DFT results

Crystal & Space group & Case & Functional & Remark & Result \\
\hline
amorphous phase of In-Ga-Zn-O with 3:1:1 cation stoichiometry & - & In atom (with a share of the trapped electrons; neighbours O at 2.10, 2.16, 2.21, 2.32 and 2.43 Å; nearest metal In at 2.93 Å; 2.58 Å from the defect) at interstitial H (charge -1; as a hydroxyl; nearest metals Ga at 2.5 Å, In at 2.6 Å, In at 2.6 Å, Ga at 2.6 Å and In at 3.1 Å) & HSE06 ΔSCF on r2SCAN geometries & not checked against measurements; a learned potential made the glass; metals trap two of the electrons, and in HSE06 such forms are almost never as stable as charge +1; without the cell's charged background, about 0.2 eV higher per unit of positive charge & indium 3d core-level binding energy minus its mean value in the film without defects -0.02 eV \\
IGZO & P2/m & pair made of antisite Zn on the Ga sublattice and antisite Ga on the Zn sublattice, with its cations ordered, net spin 1 μB at charge +1 and 0 μB at charge 0, in a metastable form at charge 0 & HISS + one-dimensional multiphonon theory with HSE06 coupling & the carrier changes its orbital on the way; other routes probably dominate; such values missed their lab check badly, and real capture can be far faster & σ$_n$ (direct multiphonon, 300 K, q = +1) 3.3e-24 cm² \\
3C-silicon carbide & - & pair made of H in an interstitial position and a B-on-C substitution, 3C polytype, charge +1, spin 1/2, about C2v symmetry, nucleus: Si with 1 H at 1.72 Å, 3 C at 1.84 to 1.89 Å and 1 B at 2.03 Å, 2.03 Å from the atom with the most spin, mean of 2 alike & r2SCAN on HSE06 geometries & probably depends on the cell's size; the isotropic part lacks core polarization & isotropic hyperfine interaction with the ²⁹Si nucleus 11.1 MHz; A$_{dip}$(²⁹Si) (A∥ = A$_{iso}$ + 2A_dip) -0.42 MHz \\
single Ga atom on freestanding 1H-phase WSe$_2$ monolayer with both Se atoms removed from each of two neighbouring columns & - & - & RPBE on r2SCAN+rVV10 geometries & the same calculation in r2SCAN+rVV10 missed its lab check & −ΔE$_{ads}$ at the most stable site, relative to the free atom 1.46 eV; E$_{TS}$ − E$_{free}$ atom for penetration through the sheet -0.54 eV; most favourable site energy, adatom on the perfect sheet taken as zero -0.99 eV; E$_{TS}$ for penetration vs. adatom on the pristine sheet -0.07 eV \\
initially bare Ru(10-10), after adsorbing 8.7 S per nm² & - & reaction H2S(g) → S(surface) + H2(g), 0.92 nm² cell & rev-vdW-DF2//r2SCAN+rVV10 & r2SCAN+rVV10 missed its lab check; r2SCAN+rVV10's magnetism here may be an artefact & avg. reaction energy, zero to current coverage -2.55 eV \\
zincite (zinc oxide) & - & pair made of a N-on-O substitution and a Ga-on-Zn substitution, charge +1, spin 1/2, about Cs symmetry, nucleus: N with 1 Ga at 1.89 Å and 3 Zn at 1.99 to 2.15 Å, part of the defect and with the most spin & DD-PBE0 on HSE06 geometries & - & isotropic part of the nitrogen-14 hyperfine tensor 20.0 MHz; ¹⁴N anisotropic hyperfine constant b (A∥ = a + 2b) 32.4 MHz; ¹⁴N quadrupole coupling constant e²qQ/h 5.29 MHz; Voronoi spin population of the atom 0.704 electrons \\
diamond (carbon) & - & Fe substitutional, charge +1, spin 1/2, about D2d symmetry, nucleus: Fe with 4 C at 1.75 Å, part of the defect and with the most spin & HSE06 & - & Voronoi spin population of the atom 1.228 electrons; PAW-sphere s spin population of the atom 0.011 electrons; integrated p spin density inside the atomic PAW sphere -0.027 electrons; integrated d spin density inside the atomic PAW sphere 1.208 electrons \\
a C vacancy with added 4 H near the interface of SiO2 on the polar faces of 4H-SiC & - & 3.8 Å into the 4H-SiC from interface 1, the Si face, (0001), of 4H-SiC against SiO2 & HSE06 & one site in one model; not checked against measurements & energy change on passivation with the atomic chemical potential set by H$_2$ molecules and the Fermi level at the center of the 4H-SiC bandgap (negative if energy is released) -0.67 eV \\